DFT results

When LiSr3Cd (space group Cmcm) is calculated with r2SCAN, the formation energy is -0.13 eV/atom. When HfNbMoAl (space group F-43m) is calculated with r2SCAN, the formation energy is -0.23 eV/atom. When Sc8CTe3Se3 (space group R-3m) is calculated with r2SCAN, the formation energy is -1.34 eV/atom. We ran r2SCAN+U+rVV10 on KTlFeCl5 (space group C2/c) and found that its formation energy is -1.35 eV/atom. We ran r2SCAN on ordered Ba0.5Sr0.25Ca0.25 (space group Cmmm) and found that its formation energy is 0.01 eV/atom. We ran r2SCAN+U on lutetium manganite (space group Pnma) and found that its formation energy is -3.00 eV/atom. We ran r2SCAN+rVV10 on Cs5PaS5 (space group C2) and found that its formation energy is -1.56 eV/atom. When Ca2La2Ir (space group P4/mmm) is calculated with r2SCAN, the formation energy is -0.38 eV/atom.